Mg3Be2O2N2 (R-3m) by HSE06, of the electrons alone, at long wavelengths => Δn 0.010, refractive index 1.900
GdFeO3 (P63cm) by HSE06, on the structure from r2SCAN+U, of the electrons alone, at long wavelengths => Δn 0.080, refractive index 2.142